DFT results

r2SCAN run on KBaSeBr in P4/mmm, #123 finished: ΔHf = -2.18 eV atom⁻¹
WC run on CdIn2Te2Se2 in C2 (remark: doubtful: it includes the strain energy of another functional's geometry) finished: ΔHf = -0.41 eV atom⁻¹
GAM run on hexagonal yttrium(III) oxide in P-3m1, #164 finished: ΔHf = -3.08 eV atom⁻¹ [measured: Y2O3 (Ia-3): formation enthalpy = -1905.3 kJ/mol (298 K)]
r2SCAN run on SnPb2SiO8 in Cmmm finished: ΔHf = -1.58 eV atom⁻¹
rSCAN run on Mg3AuCu2 in P-3m1, #164 finished: ΔHf = -0.26 eV atom⁻¹
rVV10 run on CdAt2 in P42/nmc, #137 finished: ΔHf = -0.59 eV atom⁻¹
PET-OMat-S (machine-learned potential) run on Rh3AuAl4 in P4/mmm, #123 finished: ΔHf = -0.88 eV atom⁻¹
HSE06 run on CaLaNi in Cmcm, #63 finished: ΔHf = -0.21 eV atom⁻¹
PBEsol run on B2 VRu finished: ΔHf = -0.22 eV atom⁻¹
AM05 run on Y4Au3Li in P4/mmm, #123 finished: ΔHf = -0.61 eV atom⁻¹
RPA@r2SCAN run on LiZn2ScO4 in I-42m, #121 finished: ΔHf = -2.38 eV atom⁻¹
r2SCAN run on Ca2Rh3Zn in R-3m finished: ΔHf = -0.50 eV atom⁻¹
PET-OMat-S (machine-learned potential) run on NaAg3Li2Sb2 in P3m1, #156 finished: ΔHf = -0.26 eV atom⁻¹
SG4 run on LuScIn4S8 in C2/m, #12 finished: ΔHf = -0.94 eV atom⁻¹
PBEsol run on TiVNi in I4mm, #107 finished: ΔHf = -0.16 eV atom⁻¹
PET-MAD-S 1.6 (machine-learned potential) run on Lu4N2S2Se in C2/m, #12 finished: ΔHf = -2.12 eV atom⁻¹
LAK run on ZrV3P2 in I4mm, #107 (remark: doubtful: it includes the strain energy of another functional's geometry) finished: ΔHf = -0.89 eV atom⁻¹
r2SCAN run on scheelite SrWO4 in I41/a finished: ΔHf = -2.89 eV atom⁻¹ [measured: formation enthalpy = -1639.7 kJ/mol (tetragonal, 298 K)]
PBEsol run on TiHfCAs in P63mc, #186 finished: ΔHf = -0.99 eV atom⁻¹
r2SCAN run on PdCuAl2 in Fm-3m finished: ΔHf = -0.57 eV atom⁻¹
PET-OMAD-S (machine-learned potential) run on AuCuIn2S4 in I-4 finished: ΔHf = -0.39 eV atom⁻¹
r2SCAN run on HfTi2Pt4As4 in I-42m, #121 finished: ΔHf = -0.85 eV atom⁻¹
HSE06 run on Sn2C9Si in P3m1 finished: ΔHf = 1.14 eV atom⁻¹
MACE-MPA-0 (machine-learned potential) run on PdCuPO in P4/nmm, #129 finished: ΔHf = -0.36 eV atom⁻¹
rev-vdW-DF2 run on MgAuCuSn in F-43m, #216 finished: ΔHf = -0.17 eV atom⁻¹
HSE06 run on ZnInAl in P4/nmm, #129 finished: ΔHf = 0.06 eV atom⁻¹
PBEsol run on Ga6AlP5As2 in R3m, #160 finished: ΔHf = -0.39 eV atom⁻¹
RPA@r2SCAN run on TiNb3C2N2 in I4/mmm, #139 finished: ΔHf = -1.01 eV atom⁻¹
r2SCAN+rVV10 run on Cu3AgIn2 in P1, #1 finished: ΔHf = 0.02 eV atom⁻¹
SevenNet-l3i5 (machine-learned potential) run on Sc4Sb3Se in Pmm2 finished: ΔHf = -1.15 eV atom⁻¹
MACE-MPA-0 (machine-learned potential) run on Ta3NbW2Mo2 in I4mm, #107 finished: ΔHf = -0.13 eV atom⁻¹
SCAN run on HfPtPd2 in P4/mmm, #123 finished: ΔHf = -1.08 eV atom⁻¹